Calculated properties

Al on Hf's site next to La on Hf's site in monoclinic HfO2 [P21/c] (charge -1, spin 1/2, about C1 symmetry, nucleus: Al with 6 O at 1.85 to 2.22 Å, part of the defect, 1.87 Å from the atom with the most spin) was studied in HSE06 hybrid DFT (remark: this charge is never the stable one), where its quadrupole coupling eQVzz/h of ²⁷Al equals -4.33 MHz, its field-gradient asymmetry η equals 0.38, its net spin on the atom (in its Voronoi cell) equals -0.004 electrons, its net s spin on the atom (in its PAW sphere) equals -0.001 electrons, its net p spin on the atom (in its PAW sphere) equals -0.002 electrons and its net d spin on the atom (in its PAW sphere) equals -0.001 electrons.
The complex formed by Ga on the Sn site and an O vacancy in rutile tin dioxide (charge +2, spin 1/2, about Cs symmetry, nucleus: Sn with 6 O at 2.02 to 2.21 Å, 2.21 Å from the atom with the most spin) was studied in r2SCAN on HSE06 geometries (remark: the isotropic part lacks core polarization), where its isotropic ¹¹⁹Sn hyperfine coupling a equals 106 MHz and its axial ¹¹⁹Sn hyperfine coupling b (A∥ = a + 2b) equals 4.62 MHz.
H diffusion along the coincidence interface of Mo(110) with bcc Ta(110) (matched at 9:8 surface cells, rotated by 19.5°, Ta strained by 1.1% and 1.1%) was studied in r2SCAN meta-GGA (remark: this method missed its lab check; an idealized interface; the defect probably lies lower away from the interface; an atom of the conductor has entered the other material), where its energy of the interstitial H above the most stable state of H there equals 0.00 eV.
An N atom (bonded to 2 H and C) of gaseous butylamine (BuNH2) (isolated molecule) was studied in all-electron r2SCAN ΔSCF on r2SCAN+rVV10 geometries, where its core-level N 1s binding-energy shift (relative to N bonded to 3 H in gaseous NH3) equals -0.76 eV.
Within HSE06 hybrid DFT, the complex formed by S on the O site and H in an interstitial position in α-quartz silica [P3_221] (net spin 1 μB at charge 0 and 0 μB at charge -1, in a metastable form at charge 0) (remark: one charge is never the lowest (negative U); such values missed their lab check) is found to have a relaxation energy (charge 0, from the geometry of charge -1) of 1.40 eV, a Huang Rhys factor (charge 0, from the geometry of charge -1) of 50, an effective phonon energy (charge 0, along the 0/-1 configuration coordinate) of 23 meV, a relaxation energy (charge -1, from the geometry of charge 0) of 1.33 eV, a Huang Rhys factor (charge -1, from the geometry of charge 0) of 48 and an effective phonon energy (charge -1, along the 0/-1 configuration coordinate) of 22 meV.
Within DFT (PBEsol), diffusion of the pair of substitutional Mo and a vacancy on Al sites along the Σ3 (111)[1-10] symmetric tilt grain boundary in CsCl-type IrAl (remark: not checked against measurements; not relaxed in its magnetic state) is found to have a migration barrier in the easiest direction minus the bulk's of -1.66 eV and a migration barrier in the easiest direction minus the bulk's, plus the segregation energy of -2.49 eV.
the ligand redistribution RhCl3(g) + SiH2Cl2(g) → RhHCl2(g) + SiHCl3(g) was studied in PW6B95-D3(BJ)//ωB97X-D3(BJ) (remark: not checked against measurements; a ground state's spin is unsure), where its reaction enthalpy at 298 K equals -109.8 kJ/mol.
perovskite-phase SrTiO3 with Ca occupying 4 of the Sr sites and Zr occupying 4 of the Ti sites in 8 formula units (one quasi-random cell, stress-free, space group P1, pseudocubic axes a ≤ b ≤ c, single domain at 0 K and fixed strain) was studied in DFT (PBEsol) (remark: the same calculation in r2SCAN+rVV10 missed its lab check; the perovskite cell's tilts and polarity may come from its cation order; the cell is polar, so this may be a frozen ferroelectric's response; omits the quantum motion that keeps real SrTiO3 non-polar), where its lowest principal static permittivity equals 53.5, its middle principal static permittivity equals 57.3 and its highest principal static permittivity equals 87.7.
Within r2SCAN on HSE06 geometries, Hf on Al's site next to Zn on Al's site in wurtzite AlN [P63mc] (charge -1, spin 1/2, about Cs symmetry, nucleus: Hf with 5 N at 2.04 to 2.90 Å, part of the defect and with the most spin) (remark: hardly checked against measurements for such a metal; the orbital term is left out, and may be large; the isotropic part lacks core polarization) is found to have an isotropic ¹⁷⁷Hf hyperfine coupling a of 98.1 MHz and an axial ¹⁷⁷Hf hyperfine coupling b (A∥ = a + 2b) of 22.8 MHz.
Within HISS + one-dimensional multiphonon theory with HSE06 coupling, the complex formed by Sc on the Ga site and interstitial N in α-gallium nitride (net spin 2 μB at charge +1 and 1 μB at charge 0) (remark: such values missed their lab check badly, and real capture can be far faster) is found to have a direct multiphonon capture cross-section at 300 K (hole capture at charge 0) of 8.7e-16 cm².
tungsten disulfide [P6_3/mmc] (2H polytype, in tension along [10-10], other stresses relaxed) was studied in r2SCAN+rVV10, where its gap between the layers (at 12.5% tensile strain) equals 3.090 Å, its gap between the layers (at 15% tensile strain) equals 3.086 Å, its gap between the layers (at 17.5% tensile strain) equals 3.084 Å, its gap between the layers (at 20% tensile strain) equals 3.079 Å, its gap between the layers (at 22.5% tensile strain) equals 3.071 Å and its gap between the layers (at 25% tensile strain) equals 3.057 Å.
interfacial Nb in the Ru(0001)/bcc-Ta(110) coincidence-lattice supercell (one solute atom per 0.76 nm², matched at 6:5 surface cells, rotated by 19.5°, Ta strained by 0.2% and -1.8%) was studied in r2SCAN meta-GGA (remark: this method missed its lab check; an idealized interface, with no sites tried inside the Ta; the conductor would break within itself first), where its Rice-Wang change in the work of separation per solute atom (negative if embrittling) (solute on the Ru fracture surface) equals -0.27 eV and its change in the work of separation per area (solute on the Ru fracture surface) equals -0.06 J/m².
Within r2SCAN with a full core hole, an O atom (of a hydroxyl; neighbours Ga at 2.01 Å (which has 5 O), In at 2.18 Å (6 O), In at 2.38 Å (6 O); H at 0.972 Å; 0.97 Å from the defect) at interstitial H (charge +1; as a hydroxyl; nearest metals Ga at 2.5 Å, In at 2.6 Å, In at 2.8 Å, In at 2.8 Å and In at 3.1 Å) in amorphous phase of In-Ga-Zn-O with 2:3:1 cation stoichiometry (1 eV broadening, energy scale calibrated to ZnO's measured peak) (remark: such values missed their lab check; a learned potential made the glass) is found to have an onset of the O K-edge absorption (where the cross-section reaches 0.25 Mb) of 533.87 eV, a centroid of the O K-edge absorption (over 528 to 548 eV) of 539.47 eV, a peak energy of the O K-edge absorption (1st of 2 peaks) of 536.1 eV and a peak energy of the O K-edge absorption (2nd of 2 peaks) of 540.8 eV.
cluster of 3 Nb atoms on Cu(100) (unreacted with the surface) was studied in r2SCAN+rVV10 (remark: this method missed its lab check), where its energy of the heaped or upright form less the flat-lying form equals 2.03 eV.
Within TASK, V_N defect in the interface region of HfO2 on GaN(0001) (3.5 Å into the GaN from interface 2, the N face, (000-1), of GaN against HfO2, at a site bonded to 4 Ga) (remark: one site in one model; shallow levels aren't counted) is found to have a stable charge with the Fermi level at the VBM of GaN of 3 e and a stable charge with the Fermi level at the CBM of GaN of -1 e.
A metal with a share of the trapped electrons at an O vacancy holding one H (charge -1; with two electrons trapped on metals) in a-InGaZnO4 was studied in LAK on r2SCAN geometries (remark: such values missed their lab check; a learned potential made the glass; some sites may ionize in a larger cell; some sites aren't minima in HSE06; some sites include a lasting rearrangement of the glass; most sites are probably less stable than at charge +1), where its size of the quadrupole coupling C_Q of ⁷¹Ga (mean over 36 sites where that is Ga) equals 22.0 MHz, its size of the quadrupole coupling C_Q of ⁷¹Ga (lowest of 36 sites where that is Ga) equals 10.9 MHz, its size of the quadrupole coupling C_Q of ⁷¹Ga (highest of 36 sites where that is Ga) equals 41.9 MHz and its scatter (1σ) of the size of the quadrupole coupling C_Q of ⁷¹Ga (over 36 sites where that is Ga) equals 7.3 MHz.
Within rev-vdW-DF2, the cyclo-C(CH3)CH2CH2CHCH adsorption structure on HfN(100) with Hf/N surface termination is found to have a net Bader charge on the adsorbate of -0.71 e, a work function change on adsorption (one adsorbate per 1.03 nm²) of -0.07 eV and a highest harmonic wavenumber of the adsorbate of 3048 cm-1.
Within PBEsol on HSE06 geometries, the complex formed by Sc on the Zr site and Ta on the Zr site in monoclinic zirconium dioxide [P2_1/c] (charge +1, spin 1/2, about C1 symmetry, nucleus: O with 3 Zr at 2.06 to 2.16 Å, 2.75 Å from the atom with the most spin) is found to have an isotropic ¹⁷O hyperfine coupling a of -4.41 MHz, an axial ¹⁷O hyperfine coupling b (A∥ = a + 2b) of -9.44 MHz, a quadrupole coupling eQVzz/h of ¹⁷O of 0.86 MHz and a net spin on the atom (in its Voronoi cell) of 0.060 electrons.
the gas-phase oxidative addition Ir(EtCp)(CO) + HCl → IrH(EtCp)Cl(CO) was studied in r2SCAN-D4//ωB97X-D3(BJ) (remark: the same calculation in ωB97M-V missed its lab check on transition metals' reaction enthalpies; strong spin-orbit coupling is left out), where its reaction enthalpy at 298 K equals -240.2 kJ/mol.
N on O's site next to interstitial Cu in α-Al2O3 [R-3c] (charge +2, spin 1, about C1 symmetry, nucleus: O with 4 Al at 1.90 to 2.08 Å and 1 Cu at 2.01 Å, 2.01 Å from the atom with the most spin) was studied in r2SCAN on HSE06 geometries (remark: in a test radical the isotropic part was over 25% off the all-electron value), where its isotropic ¹⁷O hyperfine coupling a equals -10.2 MHz and its axial ¹⁷O hyperfine coupling b (A∥ = a + 2b) equals -5.39 MHz.
The reaction AgI* → Ag vacancy + AgI(g) at a top Ag atom (originally bonded to 4 Cl) on AgCl(100) (1.81 nm² cell) was studied in HSE06-D3(BJ)//r2SCAN+rVV10 (remark: not checked against measurements; the whole slab distorted, so it may not be the real surface), where its desorption energy of the etch product equals 3.03 eV.
An O atom (bonded to 4 In; 3.60 Å from the defect) at an O vacancy (charge +2; the missing O was bonded to 1 In and 2 Ga; nearest metals Ga at 2.1 Å, Ga at 2.2 Å, In at 2.3 Å, Ga at 3.2 Å and In at 3.5 Å) in amorphous InGaO_x (In/Ga = 2/1) was studied in HSE06 on r2SCAN geometries (remark: such values missed their lab check; a learned potential made the glass), where its quadrupole coupling C_Q of ¹⁷O equals 1.32 MHz.
Within r2SCAN+rVV10, a 4-atom Bi cluster on Pt(111) (lowest heaped or upright form) (remark: the program warned about an electronic state) is found to have a shortest Bi-Bi distance within the cluster of 3.06 Å, a shortest distance to a surface Pt atom of 2.66 Å, a net Bader charge on the cluster of 1.79 e, a net Hirshfeld spin moment on the cluster of 0.0 μB and an adhesion energy against the free cluster frozen in this shape (positive if bound) of 8.09 eV.
Within ωB97X-D3(BJ), the transition state of the gas-phase ligand exchange Rh(acac)(cod) + SiH2I2 → Rh(cod)I + SiH2IOC(CH3)(CHC(CH3)(O)) (singlet path; acac: acetylacetonate, cod: 1,5-cyclooctadiene) is found to have a Si-O distance (forming bond) of 1.85 Å and a Si-O Mayer bond order (forming bond) of 0.60.